Calculated properties

OH-terminated amorphous SiO₂ (4.1 OH/nm²), reaction O-H* + (O)2BCl* → (O)3B* + HCl (later ligand exchange; following O-H* + BCl3 → O-BCl2* + HCl and then O-H* + O-BCl2* → (O)2BCl* + HCl; the grafted B is bonded to two O of the surface), 1.45 nm² supercell by r2SCAN+rVV10 (remark: one patch of a glass that a learned potential made) -> Bader charge of the reacting O atom at the transition state -1.54 e, Bader charge of the reacting H atom at the transition state 0.56 e, Bader charge of the reacting B atom at the transition state 2.39 e, Bader charge of the reacting Cl atom at the transition state -0.62 e